Calculated properties

## Sc3Zn2Ga (P-3m1), Zr substituting for Sc (8-fold site), 1 in 18
LDA results
remark: doubtful: it includes the strain energy of another functional's geometry
substitution energy: 0.21 eV

## YIrSn (Pnma, #62), Pd_Ir center, 1 in every 8 substituted
r2SCAN results
substitution energy: -0.20 eV

## WFe2Ni (P4/mmm, #123), Al_Fe center, 1 in every 16 substituted
r2SCAN results
substitution energy: -0.10 eV

## Nb3Te2 (I4/mmm, #139), I_Te center, 1 in every 10 substituted
r2SCAN+D3(BJ) results
substitution energy: 0.66 eV

## In5NAs4 (I-4, #82), Hg_In center (next to 4 As), 1 in every 20 substituted
r2SCAN results
substitution energy: 1.67 eV

## In5AlAs6 (C2, #5), Ga_Al center, 1 in every 4 substituted
PET-OMAD-S+D3(BJ) (machine-learned potential) results
substitution energy: 0.21 eV

## Au8Cu4Bi (C2/m, #12), Ni_Au center (14-fold site), 1 in every 16 substituted
PET-OMat-S (machine-learned potential) results
substitution energy: 0.49 eV

## YZr3Al8 (P3m1, #156), Na_Zr center (next to 12 Al, 3 Y and 1 Zr), 1 in every 9 substituted
HSE06 results
remark: doubtful: it includes the strain energy of another functional's geometry
substitution energy: 1.50 eV

## langasite-type Ba3Ga3Si2NbO14, Ge_Si center, 1 in every 4 substituted
mBEEF results
remark: doubtful: it includes the strain energy of another functional's geometry
substitution energy: 3.65 eV

## NpSi3 (P4/mmm), Sr substituting for Np, 1 in 8
PBEsol results
substitution energy: 2.03 eV

## Li2BaCd2Ge2 (R-3m, #166), Ga_Ge center, 1 in every 8 substituted
PET-OMAD-S (machine-learned potential) results
substitution energy: 0.49 eV

## BaP3 (C2/m, #12), Sb_P center (3-fold site), 1 in every 24 substituted
PBEsol results
substitution energy: 0.75 eV

## Ru2Al3 (I4/mmm, #139), Na_Ru center, 1 in every 10 substituted
mBEEF results
remark: doubtful: it includes the strain energy of another functional's geometry
substitution energy: 3.97 eV

## vacancy-ordered double perovskite Cs2TeBr6 (Fm-3m, #225), O_Br center, 1 in every 24 substituted
HSE06 results
remark: doubtful: it includes the strain energy of another functional's geometry
substitution energy: 1.12 eV

## ScAl3N4 (P3m1), Hg substituting for Al (site 4 of 6), 1 in 18
r2SCAN results
substitution energy: 6.80 eV

## InGaAl2N4 (I-42m), Si substituting for Al, 1 in 8
MACE-MPA-0 (machine-learned potential) results
substitution energy: 0.51 eV

## Ge3Te4 (R-3m), Co substituting for Ge (site 1 of 2), 1 in 12
PET-OMat-S (machine-learned potential) results
remark: doubtful: it includes the strain energy of another functional's geometry
substitution energy: -0.68 eV

## L10 VIr (P4/mmm, #123), Sn_Ir center, 1 in every 16 substituted
PBEsol results
substitution energy: 0.77 eV

## Zr6AlTe2 (P31m, #157), Br_Te center, 1 in every 6 substituted
r2SCAN+SOC results
substitution energy: 1.74 eV

## Nb4MoCN4 (P3m1, #156), substitutional vanadium on the Nb site (site 2 of 4), 1 in every 16 substituted
HSE06 results
substitution energy: 0.32 eV

## Bi2S2Se, I_Se center in a sheet, 1 in every 7 substituted
PBEsol results
substitution energy: 0.67 eV

## MgCd5HgTe7 (P1), Bi substituting for Te (site 5 of 7), 1 in 14
r2SCAN+rVV10+SOC results
remark: doubtful: it includes the strain energy of another functional's geometry
substitution energy: 1.89 eV

## ordered In0.75Ga0.25As0.25Sb0.75 (R3m, #160), Pb_In center (next to 3 As and 1 Sb), 1 in every 12 substituted
r2SCAN+SOC results
substitution energy: 1.12 eV

## A15 Nb3Ir, Cr_Nb center, 1 in every 24 substituted
r2SCAN results
remark: doubtful
substitution energy: 0.90 eV